Computed values

cubic O$_3$Y$_2$ (space group Ia-3), boron replacing oxygen ($\mathrm{B_{O}}$); r2SCAN with HSE06 band edges (remark: a charge may not be stable; the carriers may be the host's own; the host's gap may be too narrow); (2-/3-) defect level above the top of the valence band 5.38 eV; (2-/3-) defect level below the bottom of the conduction band 0.28 eV
N segregant at the Ti-terminated Mo(110)/TiN(111) coincidence interface, one impurity atom per 0.98 nm², near-coincidence match of 14:13 surface cells, in-plane rotation 0.8°, misfit accommodated by straining TiN 0.2% and -2.7%; r²SCAN (remark: this method missed its lab check; an idealized interface, with no sites tried inside the TiN); free-surface minus interface segregation energy per solute atom (Rice-Wang, negative = embrittling), with the solute on the Mo fracture surface 0.33 eV; change in work of separation per area for cleavage that leaves the solute on molybdenum 0.05 J m⁻²
the gas-phase dissociative ionization e⁻ + AlMe2(vinyl) → AlMe(vinyl)⁺ + CH3 + 2 e⁻; B2GP-PLYP-D3(BJ)//ωB97X-D3(BJ) (remark: not checked against measurements); thermodynamic threshold (T = 0 K) 9.63 eV
atomic chlorine adsorbed on Ti$_5$Si$_3$(0001) exposing both Si and Ti atoms; optB88-vdW//rev-vdW-DF2 (remark: the same calculation in rev-vdW-DF2 missed its lab check on binding energies; the program warned about an electronic state); adsorption free energy in the harmonic approximation at 200 °C and 10 Pa -4.01 eV; adsorption free energy in the harmonic approximation at 300 °C and 10 Pa -3.80 eV; adsorption free energy in the harmonic approximation at 400 °C and 10 Pa -3.59 eV
amorphous In-Ga-Zn oxide (In:Ga:Zn = 10:1:1), In atom (bonded to 5 O; to 6 O without the defect; 2.33 Å from the defect) at an O vacancy (charge 0; the missing O was bonded to 3 In; nearest metals In at 2.0 Å, In at 2.1 Å, In at 2.3 Å, In at 2.9 Å and Zn at 3.2 Å); LAK on r2SCAN geometries (remark: such values missed their lab check, which had only other elements; a learned potential made the glass; it may ionize in a larger cell); ¹¹⁵In NMR quadrupolar coupling parameter C_Q -222 MHz
amorphous InGaZnO$_4$ (a-InGaZnO$_4$), O atom (bonded to 1 In, 1 Ga and 2 Zn; 2.66 Å from the defect) at interstitial H (charge +1; as a hydroxyl; nearest metals In at 2.5 Å, Ga at 2.5 Å, Zn at 2.5 Å, In at 2.5 Å and In at 3.0 Å); LAK on r2SCAN geometries (remark: such values missed their lab check; a learned potential made the glass); nuclear quadrupole coupling constant C_Q of ¹⁷O -2.01 MHz
β-N$_4$Si$_3$, hydrogen-magnesium pair ($\mathrm{H_{i}}$–$\mathrm{Mg_{Si}}$), charge 0, spin 1/2, about Cs symmetry, nucleus: Mg with 4 N at 1.92 to 2.07 Å and 1 H at 2.12 Å, part of the defect, 1.94 Å from the atom with the most spin; PBEsol on HSE06 geometries (remark: the isotropic part lacks core polarization); ²⁵Mg Fermi contact term a$_{iso}$ 2.66 MHz; anisotropic ²⁵Mg hyperfine coupling constant b (A∥ = a + 2b) -0.14 MHz
the gas-phase dissociative electron attachment e⁻ + CrO(OH) → Cr(OH) + O⁻; B2GP-PLYP-D3(BJ)//ωB97X-D3(BJ) (remark: not checked against measurements); thermodynamic threshold (T = 0 K) 4.04 eV
gas-phase reaction Si(CF3)(NMe2)3 → Si(NMe2)3 + CF3; a collision-limit estimate on ωB97M(2)//PBE0-D3(BJ) (remark: not checked against measurements); log10(k∞,max/s⁻¹) at 200 °C -23.9; log10(k∞,max/s⁻¹) at 300 °C -16.3; log10(k∞,max/s⁻¹) at 400 °C -11.0
Si segregated at the Σ9 (221)[1-10] symmetric tilt grain boundary in fcc Rh, solute swapped for a Rh atom 1.7 Å from the plane of the boundary, one per 0.87 nm² of boundary area; r²SCAN (remark: this method missed its lab check); solute segregation energy, referenced to a substitutional site in bulk Rh (negative values favour segregation) -0.04 eV
gaseous CoCl(OH), name: chloro(hydroxo)cobalt; B2GP-PLYP-D3(BJ)//ωB97X-D3(BJ) (remark: not checked against measurements); vertical ionization energy 10.66 eV; adiabatic ionization energy 10.03 eV
the gas-phase ion-pair formation e⁻ + StBu → (CH3)2CS⁺ + CH3⁻ + e⁻, parent molecule: tert-butanethiyl radical; B2GP-PLYP-D3(BJ)//ωB97X-D3(BJ) (remark: not checked against measurements); thermodynamic threshold (T = 0 K) 9.79 eV